PBEsol run on monoclinic Fr2Tl3I5 (C2/m) (remark: without LO-TO splitting) finished: highest zone-center phonon frequency = 75 cm-1
rVV10 run on monoclinic TiSn2TaS8 (P2/m) (remark: without LO-TO splitting) finished: highest zone-center phonon frequency = 331 cm-1
PET-MAD-S 1.6 (machine-learned potential) run on monoclinic Ag2Sn3Se8 (C2/m) (remark: without LO-TO splitting) finished: highest zone-center phonon frequency = 233 cm-1
PBEsol run on hexagonal LaPd2Ga (P63/mmc) (remark: without LO-TO splitting) finished: highest zone-center phonon frequency = 189 cm-1
EAM (force field) run on trigonal AgCu4Al3 (P3m1) (remark: without LO-TO splitting) finished: highest zone-center phonon frequency = 277 cm-1
PET-MAD-S 1.6 (machine-learned potential) run on hexagonal HfIrIn (P-62m) (remark: without LO-TO splitting) finished: highest zone-center phonon frequency = 214 cm-1
PBEsol run on HfMoSi (P-62m) (remark: without LO-TO splitting) finished: highest zone-center phonon frequency = 414 cm-1
PBEsol run on cubic TaRhCoZn (F-43m) (remark: without LO-TO splitting) finished: highest zone-center phonon frequency = 215 cm-1